1. CuSn2Sb3 (space group Cc), (11-1) surface: the study of adsorption in HSE06+D4 (starting from r²SCAN's structures) (remark: at this coverage; on one of two sides that nearly tie) adsorption energy of H less that of N by HSE06+D4 -1.53 eV